Simulation summary

Y6GeTe2S3 in C2/m, monoclinic by DFT (r2SCAN) -> absorption cross section per unit volume of a small sphere in water from 400 to 700 nm 22 μm²/μm³, absorption cross section per unit volume of a small sphere in water from 700 to 1350 nm 13 μm²/μm³
Nb14MoGa in P4/mmm, tetragonal by DFT (r2SCAN) -> absorption cross section per unit volume of a small sphere in water from 400 to 700 nm 13 μm²/μm³, absorption cross section per unit volume of a small sphere in water from 700 to 1350 nm 3.2 μm²/μm³
Ca3PdAl3Ge2 in P-62m, hexagonal by DFT (r2SCAN) -> absorption cross section per unit volume of a small sphere in water from 400 to 700 nm 15 μm²/μm³, absorption cross section per unit volume of a small sphere in water from 700 to 1350 nm 4.8 μm²/μm³
SrCa2Ga6 in P6/mmm, hexagonal by DFT (r2SCAN) -> absorption cross section per unit volume of a small sphere in water from 400 to 700 nm 15 μm²/μm³, absorption cross section per unit volume of a small sphere in water from 700 to 1350 nm 6.7 μm²/μm³